## tungsten [Im-3m], solute In on the (110) surface, stepped (5 4 -1) surface without reconstruction, 11.6 Å terraces, steps parallel to [1-11], one first-layer W at the bottom of the step replaced by In every 8.2 Å along the step
PBEsol results
height above the unrelaxed step edge: -1.45 Å
offset from the unrelaxed step edge towards the lower terrace: 1.73 Å
shortest In-W distance: 2.71 Å

## copper [Fm-3m], solute Pd on the (111) surface, Pd dopant occupying a surface Cu lattice site at the step foot, one dopant per 7.6 Å step length, non-reconstructed (332) vicinal slab, 11.7 Å terraces, close-packed B-step with a triangular microfacet
PBEsol results
height above the unrelaxed step edge: -2.00 Å
offset from the unrelaxed step edge towards the lower terrace: 0.81 Å
shortest Pd-Cu distance: 2.51 Å

## molybdenum [Im-3m], solute Bi on the (110) surface, unreconstructed vicinal (5 4 -1) surface, steps along [1-11], terrace width 11.5 Å, one Bi per 8.1 Å of step length, Bi substituting for a step-edge Mo atom
PBEsol results
height above the unrelaxed step edge: 0.41 Å
offset from the unrelaxed step edge towards the lower terrace: 0.19 Å
shortest Bi-Mo distance: 2.82 Å